crystal	symmetry	system	method	remark	result	experimental value
indium(II) sulfide	-	atomically thin sheet	PBEsol	-	lowest zone-centre optic mode frequency (negative when imaginary) 43.78 cm-1	-
CO2	I-42d	-	PBEsol	-	lowest zone-centre optic mode frequency (negative when imaginary) 341.8 cm-1; orientationally averaged electronic relative permittivity ε$_{r}$,∞ 3.227; orientationally averaged refractive index in the long-wavelength limit 1.796; extraordinary minus ordinary refractive index -0.008	CO2 (solid, Pa-3): refractive index = 1.41 (at 589 nm)
InGaSe$_{2}$	R3m, No. 160	-	PBE+D3(BJ)	-	lowest zone-centre optic mode frequency (negative when imaginary) 46.31 cm-1	-
KCdBi	P4/nmm, No. 129	-	r2SCAN	-	lowest zone-centre optic mode frequency (negative when imaginary) 26.68 cm-1	-
AuAg$_{2}$Sn	Fm$\bar{3}$m, No. 225	at the lattice parameters of LiAg$_{2}$Sn	PET-MAD-S 1.6 (machine-learned potential)	-	lowest zone-centre optic mode frequency (negative when imaginary) 89.21 cm-1	-
TiZrCrN$_{3}$	I4mm, No. 107	-	SevenNet-0 (machine-learned potential)	-	lowest zone-centre optic mode frequency (negative when imaginary) 112.9 cm-1	-
WMoO$_{6}$	P4/n, No. 85	-	PET-MAD-S 1.6 (machine-learned potential)	-	lowest zone-centre optic mode frequency (negative when imaginary) -143.8 cm-1	-
ScYN$_{2}$	P4/mmm, No. 123	-	r2SCAN	-	lowest zone-centre optic mode frequency (negative when imaginary) -114.2 cm-1	-
InAlPAs	R3m, No. 160	-	PBEsol	-	lowest zone-centre optic mode frequency (negative when imaginary) 60.23 cm-1	-
Ge$_{5}$SnN$_{8}$	Pm, No. 6	-	PET-OMAD-S (machine-learned potential)	-	lowest zone-centre optic mode frequency (negative when imaginary) 62.84 cm-1	-
2H-SiGe	-	under uniaxial strain of +2% in the [1$\bar{1}$00] direction, other dimensions fixed	PW91	-	lowest zone-centre optic mode frequency (negative when imaginary) 67.61 cm-1	-
1T-Li$_{2}$MnO$_{2}$	-	[0001] axis strained uniaxially by +1%	SevenNet-l3i5 (machine-learned potential)	-	lowest zone-centre optic mode frequency (negative when imaginary) 190.6 cm-1	-
Sb$_{3}$Ga$_{2}$PAs$_{4}$	R3m, No. 160	-	PET-OMat-S (machine-learned potential)	doubtful: the cells may differ in a second way, such as a distortion that only some of them made, so their differences needn't come from the stated change	lowest zone-centre optic mode frequency (negative when imaginary) 23.41 cm-1	-
lanthanum pyrosilicate	Fd$\bar{3}$m, No. 227	under uniaxial strain of -2.4% in the [001] direction, other dimensions fixed	MACE-MPA-0+D3(BJ) (machine-learned potential)	-	lowest zone-centre optic mode frequency (negative when imaginary) 52.19 cm-1	-
germanium monoselenide	-	atomically thin sheet, strained +3% along both in-plane axes	PBEsol	-	lowest zone-centre optic mode frequency (negative when imaginary) 70.03 cm-1	-
HgCdTe$_{2}$	P6$_{3}$mc, No. 186	-	Stillinger-Weber (force field)	-	lowest zone-centre optic mode frequency (negative when imaginary) 28.34 cm-1	-